Simulation summary

[r²SCAN+rVV10] (110)-oriented TiO2/GeO2 superlattice in the rutile structure, 1 and 1 cation planes in turn, stress-free (remark: not checked against measurements): formation energy from 0.5 rutile TiO2 and 0.5 rutile GeO2 = 39.3 meV per formula unit